Computed values

compound & case & theory & remark & Bader charge on Mo in the ground state [e] & Mo Bader charge (core-hole state, incl. hole charge) [e] \\
\hline
O-covered Mo(110) (0.50 ML, threefold sites, 2×1) & surface Mo atom (bonded to O and 10 Mo, and to Cl of the adsorbate; 1.1 Å below the adsorbate-free surface's top heavy atom) beside intact adsorbed AlMe2Cl, coverage 0.89 per nm² & r2SCAN on r2SCAN+rVV10 geometries & at best metastable, as a reacted form is lower & 0.51 & 0.07 \\